First-principles data

Zn3CdHgSeTe4 (Pm, #6) / BEEF-vdW (remark: doubtful: it includes the strain energy of another functional's geometry) / energy of mixing ΔE_mix (reference states: Cd4HgSeTe4 and Zn4HgSeTe4, both in space group R3m): 12.71 meV/atom
Zn3Cd5Hg2Se2Te8 (Pm, #6) / DFT-HSE06 (remark: doubtful: it includes the strain energy of another functional's geometry) / energy of mixing ΔE_mix (reference states: Cd4HgSeTe4 and Zn4HgSeTe4, both in space group R3m): 10.65 meV/atom